Calculated properties

Hf5Mn4Fe (P4/mmm) by DFT (r2SCAN) → bulk modulus B_0 94 GPa
Zr6NiSe2 (P-62m) by DFT (r2SCAN) → bulk modulus B_0 128 GPa